{"formula": "Al2O3-ZrO2-B2O3 glass (37.4 mol% ZrO2 and 15.4 mol% B2O3, balance Al2O3)", "xc": "r²SCAN", "remark": "a learned potential made the glass", "static dielectric constant": 11.8}
{"formula": "amorphous Ta52Ga26Zn22 oxide", "xc": "r2SCAN with HSE06's shift", "remark": "a learned potential made the glass", "computed Tauc gap [eV]": 4.72, "refractive index at 633 nm": 2.026}